Computed values

compound  space group  system  theory  remark  result
S<sub>6</sub>Sn<sub>2</sub>Zr  -  phosphorus-for-sulfur substitution (P<sub>S</sub>) (next to 1 Sn and 2 Zr) in a sheet, with 8.33% phosphorus  HSE03  -  E<sub>vac</sub> − E<sub>VBM</sub> 6.6 eV
hafnium zirconate (HfZrO<sub>4</sub>)  P2<sub>1</sub>/c  (001) facet, thickness t = 10.8 Å  DFT-PBE  -  ⟨d<sub>NN</sub>⟩ 2.019 Å; distance between the top and bottom atomic planes of the slab 9.638 Å; shortest nearest-neighbor distance 1.962 Å
AlBiO<sub>3</sub>  R-3  (11-20) facet, thickness t = 10.1 Å  HSE03  -  E<sub>vac</sub> − E<sub>CBM</sub> 3.0 eV
HfTiS4  C2/c  sheet, 2 layers  r²SCAN+D3(BJ)  -  energy of cleavage 0.4 J m-2
SiAl2  P-3m1  (10-10) surface, 17.2 Å film  PW91  -  electronic DOS in a window of about ±0.2 eV centered on the Fermi energy 0.395 states/eV per atom
B<sub>2</sub>CdO<sub>6</sub>Zr  R-3  silicon-for-boron substitution (Si<sub>B</sub>), 1/8 substitution  DFT-PBE  -  calculated width of the largest electronic gap close to E<sub>F</sub> 2.445 eV; calculated gap between the highest occupied and lowest unoccupied levels 0.579 eV
Be<sub>2</sub>NbSi<sub>2</sub>Y  P-3m1  -  DFT-PBE  without LO-TO splitting  highest-frequency Γ mode without LO–TO splitting 645 1/cm
sulvanite Cu3NbS4  P-43m  Ti substituting for Nb, 1 in 4  MACE-MPA-0 (machine-learned potential)  -  energy of substitution -0.6 eV
scandium orthotantalate (ScTaO<sub>4</sub>)  C2/c  (010) facet, thickness t = 16.2 Å  DFT-r2SCAN  -  surface energy σ 1.3 J m-2
4H-metallic silver  -  (0001) facet, thickness t = 4.7 Å  DFT-PBEsol  -  ⟨d<sub>NN</sub>⟩ 2.875 Å; distance between the top and bottom atomic planes of the slab 2.355 Å; shortest nearest-neighbor distance 2.875 Å
Al5PSbAs3  P1  neutral As vacancy (site 1 of 3), 30-atom cell  DFT-PBEsol  doubtful: the moment doesn't fit the electron count, so bands are partly filled on this k-mesh  calculated gap between the highest occupied and lowest unoccupied levels 0.000 eV
S<sub>2</sub>Se<sub>2</sub>VW  P3m1  phosphorus-for-sulfur substitution (P<sub>S</sub>) (next to 3 V), with 12.5% phosphorus  r²SCAN+D3(BJ)  -  lattice parameter along the a axis 3.251 Å; length of lattice vector c 12.41 Å; mean dopant-site bond length (CN = 3) 2.323 Å; lattice volume change on a per-atom basis -0.301 %
Fe<sub>3</sub>Ni<sub>2</sub>  C2/m  (110) facet, thickness t = 7.5 Å  DFT-PBE  -  net magnetization 1.9 μB per atom
AsIn<sub>3</sub>P<sub>2</sub>  I-4m2  -  DFT-r2SCAN  -  lattice parameter along the a axis 4.224 Å; length of lattice vector c 17.92 Å; density ρ 5.001 g cm⁻³; ⟨d<sub>NN</sub>⟩ 2.577 Å; mean separation ⟨d⟩ between arsenic and its 4 closest neighbors 2.624 Å
cobalt monoarsenide (CoAs)  Pnma  (010) facet, thickness t = 6.9 Å  DFT-PBEsol  -  surface energy σ 1.6 J m-2
AlGaNP  P3m1  (11-20) facet, thickness t = 7.0 Å  LAK  -  E<sub>vac</sub> − E<sub>VBM</sub> 5.7 eV
tantalum monoboride (TaB)  -  film with its surfaces parallel to the (110) planes, around 11 angstroms thick, outermost tantalum swapped out for zirconium  DFT-PBE  -  electron work function 3.4 eV
ThHf3Pd12  P-3m1  -  MACE-MPA-0 (machine-learned potential)  -  B<sub>0</sub> 177 GPa
Ga6N5P  P3m1  neutral N vacancy (site 1 of 5), 36-atom cell  DFT-PBEsol  -  electronic DOS in a window of about ±0.4 eV centered on the Fermi energy 0.118 states/eV per atom
GaIn<sub>2</sub>P<sub>3</sub>  P3m1  (11-20) facet, thickness t = 6.1 Å  DFT-PBEsol  -  E<sub>vac</sub> − E<sub>CBM</sub> 4.8 eV
HNa<sub>2</sub>  P-3m1  neutral vacancy on the hydrogen sublattice (V<sub>H</sub>), cell size N<sub>atoms</sub> = 27  optB88-vdW  -  electronic DOS in a window of about ±0.4 eV centered on the Fermi energy 0.193 states/eV per atom
LiMg<sub>2</sub>Pt  Fm-3m  -  DFT-r2SCAN  -  calculated energy band gap 0.0 eV
CHfTi  R3m  (11-20) facet, thickness t = 7.9 Å  DFT-PBEsol  -  electronic DOS in a window of about ±0.2 eV centered on the Fermi energy 0.889 states/eV per atom
CuFe<sub>3</sub>Y<sub>6</sub>  P-3  -  DFT-PBEsol  -  density ρ 5.901 g cm⁻³; ⟨d<sub>NN</sub>⟩ 2.734 Å; lattice parameter along the a axis 7.476 Å; length of lattice vector c 4.444 Å; mean separation ⟨d⟩ between copper and its 2 closest neighbors 2.222 Å; mean separation ⟨d⟩ between iron and its 2 closest neighbors 2.707 Å